DFT results

| crystal | symmetry | case | theory | result |
|---|---|---|---|---|
| Pt8Ni | I4/mmm | (100) surface, 8.2 Å film | r2SCAN | near-Fermi-level density of states (DOS, window half-width ≈ 0.2 eV) 1.331 states/eV per atom; spin polarisation in the vicinity of the Fermi level -24.77 %; largest atomic spin magnetic moment 1.177 μ_B |
| Ga2ZnPdLa | No. 119 | (1 0 0) slab, d_slab = 6.5 Å | HSE06 | near-Fermi-level density of states (DOS, window half-width ≈ 0.2 eV) 0.519 states/eV per atom |
| IrTaSi | No. 62 | molybdenum-on-tantalum substitution (MoTa), substituted fraction x = 1/8 | r2SCAN | near-Fermi-level density of states (DOS, window half-width ≈ 0.4 eV) 0.327 states/eV per atom |
| CoGa4Al | I4/mcm | - | r2SCAN | a 6.274 Å; c 9.346 Å |